DFT (PBEsol) run on hcp Cd, -2.25% uniaxial strain along [11-20] finished: resistivity at 300 K = 7.8 μΩ cm [experiment: unstrained Cd (P63/mmc): resistivity = 7.27 μΩ cm (295 K, ideal, residual resistivity subtracted)]
DFT (PBEsol) run on IrCu in P4/nmm finished: resistivity at 300 K = 14.2 μΩ cm